DFT results

Task: estimate the DD-PBE0 on HSE06 geometries result for a Co interstitial (Co_i) in wurtzite GaN (charge +2, spin 3/2, about C3v symmetry, nucleus: Ga with 4 N at 1.90 to 2.02 Å and 1 Co at 2.58 Å, 2.58 Å from the atom with the most spin, mean of 3 alike).
Answer: net unpaired spin inside the atomic Voronoi polyhedron -0.002 electrons

Q: What does r2SCAN+rVV10 give for the reaction O-H* + Hf(MeCp)2Me2 → O-Hf(MeCp)2Me* + CH4 (Hf(MeCp)2Me2 = dimethylbis(methylcyclopentadienyl)hafnium) at a full inhibitor layer of (dimethylamino)trimethylsilane (bound by SiMe3(NMe2) + H* → SiC3H9* + C2H7N; 2.8 per nm²) on a-SiO2 with an OH site density of 4.1 sites/nm² (1.45 nm² cell) (remark: not checked against measurements; from a constrained structure, not a true saddle; one patch of a glass that a learned potential made; the slab has a lower form)?
A: The transition-state level, with the zero of energy at the separated reactants is 1.72 eV, the E_TS − E_IS, with the adsorbed state as initial state (IS) is 2.35 eV and the transition-state energy difference between the inhibited and uninhibited surfaces (inhibited − uninhibited, each at its best site) is 2.24 eV.

Q: What does ωB97M-V/SMD//B3LYP-D4 give for the aqueous cleavage of the Ge-N bond of Ge(OH)3-NHGe(OH)3 (a cluster model of the oxidised surface of a nitride of Ge) by HCl (3 further explicit waters, etchant at 1 mol/L, its parts already together, associative path) (remark: this method missed its lab check)?
A: The largest free energy barrier at 25 °C measured from the reactants or any preceding minimum is 25.3 kJ mol⁻¹ and the log₁₀(k_TST/s⁻¹) per bond (25 °C, [preassociated etchant] = 1 M) is 8.4.

Task: estimate the r2SCAN+rVV10 result for the reaction Zn-O + HF → Zn-F + H-O of one molecule with one Zn-O bond in amorphous InGaZnO4 (at one 2.05 Å bond picked for a low transition state, with the attacked Zn bonded to 4 O, and the leaving O to 2 Ga and 2 Zn at angles of 99°, 113° and 126° to the bond, in the product) (remark: a learned potential made the glass; other bonds change too; the molecule falls apart with no barrier).
Answer: net Bader charge of the zinc atom under attack 1.33 e, q_Bader(leaving O) -1.33 e, Bader charge q of the F from the incoming molecule -0.78 e and partial charge (Bader) on the transferred H 0.66 e